DFT-PBEsol predicts that Mn3FePd4 (space group P2/m, No. 10) has a shortest Pd nearest-neighbour distance of 2.640 Å and a largest Pd–ligand distance in the first coordination shell of 2.918 Å. DFT-PBEsol predicts that FePd2Ni (space group P2/m) has a shortest Pd nearest-neighbour distance of 2.608 Å and a largest Pd–ligand distance in the first coordination shell of 2.676 Å.